A complex of substitutional aluminum on the gallium site and a gallium monovacancy in gallium nitride (charge -3, atom: N with 1 Al at 1.79 Å and 2 Ga at 1.85 Å, 1.8 Å from the defect) was studied in HSE06 ΔSCF on r²SCAN geometries (remark: such values missed their lab check), where its change in nitrogen 1s binding energy from its perfect-crystal value equals -2.81 eV.

the removal of one oxygen atom from an isolated HSO2 molecule to leave S(O)H was studied in CCSD(T)//ωB97X-D3(BJ) (remark: not checked against measurements), where its BDE at 0 K equals 3.75 eV.